Calculated properties

We ran DFT (r2SCAN) on Ba2PbF6 (space group Immm) and found that its electron effective mass is 0.93 m_e.

When the (100) surface of BaAgBi (space group P4/nmm) (12.4 Å film) is calculated with DFT (r2SCAN), the electron affinity (EA) is 3.07 eV.

When Ir2RhPt12 (space group #87) is calculated with DFT (PBEsol), the cell volume per atom is 14.8 Å3/atom.

When the (11-20) surface of Mo2Ru3Ni (space group P3m1) (4.1 Å film) is calculated with hybrid DFT (HSE06), the vacuum work function is 4.10 eV.

When ThAsS (space group #129) is calculated with DFT (PBEsol), the cell volume per atom is 21.7 Å3/atom.

When Mg substituting for Mn in LaMnAl3 (space group R-3m) (1 in 7) is calculated with DFT (r2SCAN), the lattice constant a is 6.619 Å, the cell parameter along the c axis is 8.026 Å, the ⟨dNN⟩ (dopant site, 6-fold coordination) is 2.613 Å and the change in cell volume per atom is 3.687 %.

When the (100) surface of Si7C (space group I-42m) (5.2 Å film) is calculated with r2SCAN+rVV10, the ionization potential (IP) is 4.50 eV.

When TiPtAl5 (space group #123) is calculated with hybrid DFT (HSE06), the density of states within about 0.4 eV of the Fermi energy is 0.361 states/eV per atom.

When Cu-site Bi in chalcopyrite CuAlS2 (substituted fraction x = 1/8) is calculated with DFT (PBEsol), the substitutional energy is 3.03 eV.

When Ge-site Si in Y2GeMoO8 (space group #82) (substituted fraction x = 1/4) is calculated with DFT (LDA) (remark: doubtful: it includes the strain energy of another functional's geometry), the substitutional energy is -3.28 eV.

We ran HSEsol on the (10-10) surface of ScZr3Ru4 (space group R-3m) (6.6 Å film) (remark: doubtful: it includes the strain energy of another functional's geometry) and found that its surface formation energy is 2.86 J/m².

We ran hybrid DFT (HSE06) on ScZrSe3 (space group #188) and found that its formation enthalpy is -1.70 eV atom⁻¹.

We ran DFT (r2SCAN) on a neutral P interstitial in NiHfP2 (space group P4/nmm) (32-atom cell) (remark: doubtful: the average over energy may be far from the value at the Fermi level itself, and can even change the other way) and found that its density of states within about 0.4 eV of the Fermi energy is 0.373 states/eV per atom.

We ran DFT (r2SCAN) on PdAu3In (space group #15) and found that its density of states within about 0.4 eV of the Fermi energy is 0.277 states/eV per atom.

We ran DFT (r2SCAN) on a neutral vacant Ni site in TaNbCo5Ni (space group #123) (supercell size: 32 atoms) and found that its mean radial displacement of the defect's first coordination shell (positive outward) is -0.022 Å and its maximum host-atom displacement Δr_max is 0.089 Å.

We ran hybrid DFT (HSE06) on a neutral vacant O site (site 1 of 3) in BaMnAs2O8 (space group #12) (supercell size: 36 atoms) (remark: not the ground state) and found that its computed widest band gap in the vicinity of the Fermi level is 2.197 eV, its computed energy separation between the highest filled and lowest empty states is 2.197 eV, its net spin magnetization integrated over the cell is 9 μ_B and its largest single-site spin moment (m_max) is 3.396 μ_B.